Q: What does GGA-PBEsol give for a substitutional zinc impurity at the copper site (Zn_Cu) in RbCuO [I4/mmm, no. 139] (site fraction 1/12)?
A: The energy of substitution is 0.60 eV.